Computed values

Crystal & Case & Method & Remark & Reacting H-C distance at the transition state [Å] & Reacting Zn-O distance at the transition state (shorter of two) [Å] & Reacting Zn-O distance at the transition state (longer of two) [Å] & Reacting O-H distance at the transition state [Å] & Reacting Zn-C distance at the transition state [Å] \\
\hline
non-crystalline HfO2 with 6.7 surface OH groups per square nanometer & reaction O-H* + ZnEt2 → O-ZnEt* + C2H6 (ZnEt2 = diethylzinc) at a full inhibitor layer of aniline (bound by aniline + OH* → C6H6N* + H2O; 4.2 per nm²), less one molecule per cell,, 1.19 nm² surface unit cell & r2SCAN+rVV10 & one patch of a glass that a learned potential made & 1.46 & 2.09 & 2.89 & 1.20 & 2.13 \\